DFT results

trigonal ordered MgS0.875Se0.125 [P3m1, No. 156] (-1% uniaxial strain along [0001]) was studied in GGA-PBEsol, where its mean atomic volume equals 22.9 Å³ per atom.

Within GGA-PBE, orthorhombic K4Sb2O5 [Amm2, No. 38] (-3.6% uniaxial strain along [001], other dimensions held) (remark: doubtful) is found to have an E_strained − E_unstrained of 4.398 meV atom⁻¹.